Computed values

An In atom (bonded to 6 O; 3.99 Å from the defect) at an O vacancy (charge 0; the missing O was bonded to 2 In and 2 Zn; nearest metals In at 1.4 Å, Zn at 1.8 Å, In at 2.4 Å, Zn at 2.8 Å and In at 3.8 Å) in amorphous form of InGaZnO4 was studied in LAK on r2SCAN geometries (remark: such values missed their lab check, which had only other elements; a learned potential made the glass), where its ¹¹⁵In nuclear quadrupole coupling constant (C_Q) equals -174 MHz.